First-principles data

## DyFeGe2O7 [C2/m]
r2SCAN+U results
remark: elastically unstable
volumetric mass density: 5.81 g/cm³

## SrLaAgTeS2 [Cmcm]
r2SCAN+rVV10 results
remark: elastically unstable
volumetric mass density: 5.07 g/cm³

## sodium tetratungstate [C2/m]
r²SCAN results
volumetric mass density: 6.29 g/cm³

## Er4Si2O7S3 [I4_1/amd]
r²SCAN results
volumetric mass density: 6.88 g/cm³
expt.: density = 6.813 g/cm³ (tetragonal, from X-ray lattice parameters)